We ran LDA on AlBN₂ in #38 and found that its electron effective mass is 0.46 electron masses.